Computed values

near-interface Si dangling-bond defect backed by one Si and two O in SiO<sub>2</sub> on Si(111), 1.4 Å into the amorphous SiO2 from interface 1, total charge 0, reaction: Si• + NH3 → Si-NH2 + H by LC-ωPBE (remark: one path at one site in one model; the released atom ends up bonded, not free; an end point may not be fully relaxed; more than one step, with one saddle converged; not checked against measurements) → energy of the transition state relative to the neutral dangling bond alone and NH3 in the gas 0.46 eV
SiO<sub>2</sub> on strained Si<sub>0.75</sub>Ge<sub>0.25</sub>(001), lattice-matched in-plane to Si, Si dangling bond (backed by two Si and one Ge, a centre of the Pb family) near the interface, 0.9 Å into the Si0.75Ge0.25 from interface 1, total charge 0, reaction: Si• + NH3 → Si-NH2 + H by HSE06 (remark: one path at one site in one model; the bonds that change differ from those named; the released atom ends up bonded, not free; may include a change elsewhere in the stack; not checked against measurements) → energy of the transition state relative to the neutral dangling bond alone and NH3 in the gas 0.86 eV
•Si≡Si3 defect near the HfO<sub>2</sub>/Si(001) interface, 0.7 Å into the Si from interface 2, the lower (001) face of Si against HfO2, total charge 0, reaction: Si• + NH3 → Si-NH2 + H by r²SCAN (remark: one path at one site in one model; the released atom ends up bonded, not free; more than one step, with one saddle converged; not checked against measurements) → energy of the transition state relative to the neutral dangling bond alone and NH3 in the gas 0.37 eV